Calculated properties

compound  symmetry  case  method  result  experimental value
CdRuP2  R3m, rhombohedral  -  PET-MAD-S 1.6 (machine-learned potential)  V/N 20.6 Å³/atom  -
α-quartz SiO2  P3221  -  DFT-PBEsol  ρ_calc 2.603 g/cc; nearest-neighbor distance averaged over all atoms 1.617 Å; unit-cell edge length a 4.942 Å; unit-cell edge length c 5.434 Å; minimum distance from Si to any other atom 1.617 Å  density 2.66 g/cm³ (quartz, amethyst variety), a = 4.91, c = 5.4 Å (α-quartz)
ordered Sn0.0625Si0.4375Ge0.5  Pm, monoclinic  biaxial ε∥ = +2%, (100) plane  HSE06@PBE  calculated E_gap 0.62 eV  -
body-centered cubic K  -  -  DFT (LDA)  electronic density of states near the Fermi level (within about 0.2 eV) 0.728 states/eV per atom; avg. Fermi velocity vF 8.110 10⁵ m/s; Hill shear modulus 1.41 GPa; E_Hill 3.84 GPa; elastic stiffness constant C11 4.99 GPa; elastic stiffness constant C12 4.25 GPa  shear modulus 1.3 GPa (bcc), Young's modulus 3.4 GPa, C11 3.7 GPa (bcc, single crystal, 298 K), C12 3.15 GPa (bcc, single crystal, 295 K)